{"formula": "amorphous GaZnO_x (Ga/Zn = 1/1)", "case": "Ga atom (bonded to 4 O at 1.84 to 1.91 Å) (the lower in coupling of 2 such), defect-free, melt-quenched sample 8", "xc": "HSE06 on r2SCAN geometries", "remark": "such values missed their lab check; a learned potential made the glass", "quadrupole coupling C_Q of ⁷¹Ga [MHz]": -22.6}
{"formula": "amorphous InGaZnO4 (cooled at 3 K/ps)", "case": "Ga atom (with a share of the trapped electrons; neighbours O at 1.85, 1.90 and 1.90 Å; nearest metal Zn at 2.71 Å; 1.59 Å from the defect) at an O vacancy (charge 0; the missing O was bonded to 1 In, 1 Ga and 1 Zn; nearest metals Ga at 1.6 Å, Zn at 1.6 Å, In at 1.9 Å, Ga at 3.5 Å and Ga at 3.6 Å)", "xc": "r²SCAN", "remark": "such values missed their lab check; a learned potential made the glass", "quadrupole coupling C_Q of ⁷¹Ga [MHz]": -8.7, "field-gradient asymmetry η": 0.50}
{"formula": "amorphous In-Ga-Zn oxide (In:Ga:Zn = 1:3:2)", "case": "Ga atom (bonded to 5 O at 1.83 to 2.21 Å), defect-free, quenched sample 6", "xc": "r²SCAN", "remark": "such values missed their lab check; a learned potential made the glass", "quadrupole coupling C_Q of ⁷¹Ga [MHz]": 11.4, "field-gradient asymmetry η": 0.18}
{"formula": "amorphous In-Ga-Zn-O (In:Ga:Zn = 1:1:2)", "case": "Ga atom (bonded to 4 O; 3.47 Å from the defect) at an O vacancy holding two H (charge +2; as one H on metal and a hydroxyl; the missing O was bonded to 1 Ga and 2 Zn; nearest metals Ga at 1.9 Å, Zn at 2.0 Å, Zn at 2.5 Å, Ga at 3.3 Å and Zn at 3.4 Å)", "xc": "LAK on r2SCAN geometries", "remark": "such values missed their lab check; a learned potential made the glass", "quadrupole coupling C_Q of ⁷¹Ga [MHz]": -14.6}